DFT-PBE gives a neutral V_Ge center (next to 4 Ge) in Ge5Si (space group Cm, No. 8) (biaxially strained by +1% in the (001) plane, supercell of 30 atoms, silicon-rich) (remark: doubtful: it includes the strain energy of another functional's geometry) a formation energy of 2.30 eV.

PBE+D3(BJ) gives a neutral W_Mo center in MoWS2Te2 (space group P3m1, No. 156) (24 atoms per supercell, pure elements as reference) a formation energy of 0.39 eV.

vdW-DF-cx predicts that a neutral Sb_Se center in BiSbSeTe2 (space group R3m, No. 160) (35 atoms per supercell, pure elements as reference) (remark: doubtful: it includes the strain energy of another functional's geometry) has a formation energy of 0.99 eV.

MACE-MPA-0 (machine-learned potential) predicts that a neutral V_Mo center (site 4 of 4) in Mo4SSe7 (space group P3m1, No. 156) (36 atoms per supercell, pure elements as reference) (remark: doubtful: it includes the strain energy of another functional's geometry) has a formation energy of 3.76 eV.

SevenNet-0 (machine-learned potential) predicts that a neutral N interstitial in rock-salt ZrC (space group Fm-3m) (32-atom cell, C-rich) has a formation energy of 2.12 eV.

DFT (LDA) gives a neutral Ge_Sn center in SnZn2GeO6 (space group R3, No. 146) (40 atoms per supercell, pure elements as reference) a formation energy of -0.29 eV.

PET-MAD-S 1.6 (machine-learned potential) gives a neutral Te_Zn center in SnZnCTe (space group R3m, No. 160) (28 atoms per supercell, pure elements as reference) a formation energy of 3.47 eV.

PET-OMAD-S (machine-learned potential) predicts that a neutral Ta_Al center (site 2 of 6) in Al12NbTa2Ti (space group Pmmm, No. 47) (32 atoms per supercell, pure elements as reference) has a formation energy of 0.91 eV.

DFT-PBE predicts that a neutral B vacancy in LiBO2 (space group P21/c) (32-atom cell, from the pure elements) (remark: doubtful: it includes the strain energy of another functional's geometry) has a formation energy of 8.90 eV.

PBE+D3(BJ) gives a neutral V_W center in 2H-tungsten disulphide (sulfur-rich, 24 atoms/cell) a formation energy of 3.60 eV.

DFT-r2SCAN gives a neutral V_Sn center in SnGeSSe (space group R3m, No. 160) (28 atoms per supercell, pure elements as reference) a formation energy of 0.64 eV.

DFT (LDA) predicts that a neutral Sn_Si center in SnSi2 (space group I4/mmm, No. 139) (tin-rich, 27 atoms/cell) (remark: doubtful: it includes the strain energy of another functional's geometry) has a formation energy of 0.76 eV.